| formula | space group | case | method | remark | result |
|---|---|---|---|---|---|
| O2 S1 Sr1 | Aea2, orthorhombic | - | r²SCAN | - | ⟨dNN⟩ for O 1.604 Å |
| chalcopyrite zinc tin phosphide | - | tantalum replacing zinc, substitution level 1/8 | r2SCAN+D3(BJ) | - | substitution energy 2.02 eV |
| Ir7 Ru9 | P3m1, trigonal | - | SevenNet-0 (machine-learned potential) | - | Hill-averaged shear modulus GH 49.10 GPa; VRH Young's modulus 139.9 GPa; elastic stiffness constant C11 369.8 GPa; elastic stiffness constant C12 286.0 GPa; elastic stiffness constant C13 263.4 GPa; elastic stiffness constant C33 403.1 GPa |
| A15 Mo3Ge | - | tantalum replacing molybdenum, substitution level 1/24 | r²SCAN | - | D(E) averaged from about 0.4 eV below to about 0.4 eV above EF 0.477 states/eV per atom |
| Mn2NiGe | P4/mmm | neutral H interstitial, 32-atom cell | DFT-LDA | - | D(E) averaged from about 0.4 eV below to about 0.4 eV above EF 0.863 states/eV per atom; spin polarization ratio near the Fermi energy -37.68 %; total spin magnetic moment of the cell 48.6 Bohr magnetons; highest spin moment of any atom 3.171 Bohr magnetons |
| Mo1 S2 Se2 Ti1 | Pm, monoclinic | - | r2SCAN+rVV10 | - | D(E) averaged from about 0.4 eV below to about 0.4 eV above EF 0.223 states/eV per atom |
| Ag1 Cd2 Ga1 S2 Se2 | Pm, monoclinic | germanium replacing gallium, substitution level 1/4 | GGA-PBEsol | - | calculated max. energy gap near EF 0.643 eV; calculated E_gap (HOMO-LUMO) 0.000 eV |
| Co1 Mn2 V1 | Fm-3m, cubic | - | MS-PBEl | doubtful | calculated VBM–CBM gap 0.00 eV |